| crystal | case | functional | isotropic ¹⁴N hfcc [MHz] | dipolar hyperfine coupling T of ¹⁴N (A∥ = A_iso + 2T) [MHz] | CQ(¹⁴N) [MHz] | site spin magnetisation (Voronoi-cell integration) [electrons] |
|---|---|---|---|---|---|---|
| AlN | complex of substitutional B on the Al site and substitutional C on the N site, charge 0, spin 1/2, about C1 symmetry, nucleus: N with 4 Al at 1.89 to 1.91 Å, 3.03 Å from the atom with the most spin | PBEsol on HSE06 geometries | 5.29 | 3.06 | 0.41 | 0.059 |